Ca2AgGa [Fm-3m, cubic]; SevenNet-0 (machine-learned potential); shear modulus (VRH average) 17.55 GPa; Young's modulus (Voigt–Reuss–Hill average) 45.76 GPa; second-order elastic constant C11 59.26 GPa; second-order elastic constant C12 28.65 GPa; second-order elastic constant C44 19.23 GPa; VRH Poisson's ratio 0.304
Ca2AuBi [Fm-3m, cubic], -2.25% biaxial strain in the (001) plane, other dimensions held; r2SCANh; strain energy per atom 10.86 meV per atom; mean in-plane stress (negative in compression) -2.974 GPa
BaSeBr [Immm], -3% uniaxial strain along [010]; r2SCAN meta-GGA; static k value 7.0
Sn2Ge2RuP4 [P1, triclinic]; LAK; hole eff. mass (directional harmonic avg.) 1.228 m_e
LiYPdGe [F-43m, cubic]; BEEF-vdW; lowest q = 0 optical phonon frequency ν_opt (minus sign if imaginary) 127.6 cm^-1
MoZn2 [R-3m, rhombohedral]; DFT-LDA; average DOS within approximately ±0.2 eV of the Fermi level 0.544 states/eV per atom; ⟨vF⟩ 5.136 10⁵ m/s
Ga2LuAlS6 [R3, rhombohedral]; DD-RSH-CAM; calculated minimum vertical band gap 2.347 eV
A15 Mo3Ir; HSE06 hybrid DFT (remark: without LO-TO splitting); highest phonon wavenumber at q = 0 (without LO–TO splitting) 213 cm^-1